1. monoclinic thallium lead yttrium telluride (TlPb₂YTe₄) (P2/m): r²SCAN+rVV10 net magnetic moment 0.00 μB/atom
2. hexagonal Zr-Ga compound Zr₂Ga (P6₃/mmc): DFT-r2SCAN net magnetic moment 0.00 μB/atom
3. Zr2Cu (I4/mmm): rev-vdW-DF2 net magnetic moment 0.00 μB/atom
4. monoclinic YP₂O₆F (C2/m): DFT-r2SCAN net magnetic moment 0.00 μB/atom
5. orthorhombic vanadium carbide (V₂C) (Pbcn): DFT-r2SCAN net magnetic moment 0.00 μB/atom
6. monoclinic Ag₃PS₄ (Cm): DFT-r2SCAN net magnetic moment 0.00 μB/atom
7. monoclinic CsAg₂PS₄ (C2): DFT-PBEsol net magnetic moment 0.00 μB/atom
8. trigonal titanium beryllium phosphide (TiBeP₂) (P3m1): DFT-r2SCAN net magnetic moment 0.00 μB/atom
9. tetragonal thallium rhenium oxide (TlReO₄) (I4₁/a): HSE06+D3 net magnetic moment 0.00 μB/atom
10. cubic Hf-Ta-Re compound Hf₂TaRe (Fm-3m): r²SCAN+rVV10 net magnetic moment 0.00 μB/atom
11. trigonal sodium cadmium sulfide (Na₂CdS₂) (P-3m1): DFT-r2SCAN net magnetic moment 0.00 μB/atom
12. TiOCl (Pmmn): rev-vdW-DF2 net magnetic moment 0.00 μB/atom
13. KHgBi (P3m1): r²SCAN+rVV10 net magnetic moment 0.00 μB/atom
14. hexagonal Ba-Rh-Pd-Pt compound BaRhPdPt₃ (P-6m2): DFT-r2SCAN net magnetic moment 0.00 μB/atom
15. Y2Cu2Cd (P4/mbm): DFT-r2SCAN net magnetic moment 0.06 μB/atom
16. tetragonal HfSiS (I4/mmm): DFT-PBEsol net magnetic moment 0.00 μB/atom
17. Cs3HgH4F (I4/mcm): r²SCAN+rVV10 net magnetic moment 0.00 μB/atom
18. rhombohedral hafnium tin nitride (HfSnN₂) (R3m): optB86b-vdW net magnetic moment 0.00 μB/atom
19. La2CI (R-3m): DFT-r2SCAN net magnetic moment 0.04 μB/atom
20. tetragonal titanium zinc silicide (TiZnSi) (P4/nmm): DFT-r2SCAN net magnetic moment 0.00 μB/atom
21. CsY3Zn4Te2 (P-3m1): DFT-r2SCAN (remark: the magnetic order is undecided) net magnetic moment 0.03 μB/atom
22. orthorhombic Ag₃I₂Cl (Imm2): r²SCAN+rVV10 net magnetic moment 0.00 μB/atom
23. tetragonal AgBSe₂ (I-42d): r²SCAN+rVV10 net magnetic moment 0.00 μB/atom
24. cubic thallium scandium indium chloride (Tl₂ScInCl₆) (Fm-3m): DFT-r2SCAN net magnetic moment 0.00 μB/atom
25. tetragonal Hg-Pb-Sn compound Hg₂PbSn (P4/mmm): DFT-r2SCAN net magnetic moment 0.00 μB/atom
26. tetragonal Sr-Mg-Sn compound SrMg₅Sn₃ (P4/mmm): DFT-r2SCAN net magnetic moment 0.00 μB/atom
27. InSb-I: DFT-PBEsol net magnetic moment 0.00 μB/atom
28. monoclinic Cs₂Ge₂Se₅ (C2/c): r²SCAN+rVV10 net magnetic moment 0.00 μB/atom
29. La2CuPaO6 (P63/mmc): DFT-r2SCAN net magnetic moment 0.00 μB/atom
30. RbBr2F (P4/mmm): DFT-r2SCAN net magnetic moment 0.00 μB/atom
31. Rb2ZnGeO4 (Cmc21): DFT-r2SCAN net magnetic moment 0.00 μB/atom
32. orthorhombic scandium molybdenum boride (ScMoB₂) (Pnma): DFT-r2SCAN net magnetic moment 0.00 μB/atom